[r2SCAN+D4] In6AlP7 (R3m): formation enthalpy = -0.41 eV/atom
[r²SCAN] Hf3Sb (I-4): formation enthalpy = -0.44 eV/atom
[HSE] Os2SiGe (P2_1): formation enthalpy = -0.27 eV/atom
[GGA-PBEsol] Pt2CuZn (R-3m): formation enthalpy = -0.28 eV/atom
[r²SCAN] YCuZn (P-62m): formation enthalpy = -0.35 eV/atom
[r²SCAN] HfPtSe3Te (Cm) (remark: doubtful: it includes the strain energy of another functional's geometry): formation enthalpy = -0.87 eV/atom
[HSE] Ba3Mg4La (P4/mmm) (remark: doubtful: it includes the strain energy of another functional's geometry): formation enthalpy = -0.08 eV/atom
[GGA-PBEsol] NiCuAl3 (P3m1): formation enthalpy = -0.43 eV/atom
[PET-OMat-S (machine-learned potential)] La4Zn3Ga (R-3m): formation enthalpy = -0.39 eV/atom
[HSE] Ir4Rh5 (I4/mmm) (remark: doubtful: it includes the strain energy of another functional's geometry): formation enthalpy = -0.02 eV/atom
[MACE-MPA-0 (machine-learned potential)] HfZr7V6Fe6W4 (R3m): formation enthalpy = -0.10 eV/atom
[r²SCAN] MgCo4Ge6 (I-42m): formation enthalpy = -0.13 eV/atom
[GGA-PBEsol] Mo2Si5C7 (R3m): formation enthalpy = 0.00 eV/atom
[MACE-MPA-0 (machine-learned potential)] AlInGa2O6 (P3_1): formation enthalpy = -2.13 eV/atom
[r²SCAN] Ru4RhAl5 (P4/mmm): formation enthalpy = -0.82 eV/atom
[r²SCAN] Zr2Ti3VN8 (Cm): formation enthalpy = -1.64 eV/atom
[r²SCAN] Ti3Pd3SiGe2 (P-62m): formation enthalpy = -0.77 eV/atom
[PET-OMat-S (machine-learned potential)] Ga2Al3N5 (Imm2): formation enthalpy = -1.07 eV/atom
[GGA-PBEsol] BaAg2GeSe3S (Cm): formation enthalpy = -0.72 eV/atom
[r²SCAN] InAl3P3Sb (R3m): formation enthalpy = -0.47 eV/atom
[r2SCAN+D3(BJ)] RbKSb2S4 (C2): formation enthalpy = -0.93 eV/atom
[r²SCAN] Sc2AsSe (R-3m): formation enthalpy = -1.78 eV/atom
[HSE] NaAg3S2 (Fd-3m): formation enthalpy = -0.44 eV/atom
[r2SCAN+D3(BJ)] MgZr2Au3 (P4/mmm) (remark: doubtful: it includes the strain energy of another functional's geometry): formation enthalpy = -0.58 eV/atom
[r2SCAN+SOC] SrPdTe (P-6m2) (remark: doubtful: it includes the strain energy of another functional's geometry): formation enthalpy = -1.29 eV/atom
[HSE] Zr3AlO (Cmcm): formation enthalpy = -1.38 eV/atom
[GGA-PBEsol] Ni3Pt5Si4 (I-42m): formation enthalpy = -0.65 eV/atom
[GGA-PBEsol] SrCa5SSe3Te2 (Cm): formation enthalpy = -1.91 eV/atom
[r²SCAN] Sr4MgZnSb4 (Cm): formation enthalpy = -1.05 eV/atom
[r2SCAN+rVV10] AuCoS2 (P2/c): formation enthalpy = -0.44 eV/atom
[SCAN+rVV10] RuTlF6 (R-3m) (remark: doubtful: it includes the strain energy of another functional's geometry): formation enthalpy = -2.05 eV/atom
[GGA-PBEsol] Cd2GeAs4 (Pnma): formation enthalpy = -0.05 eV/atom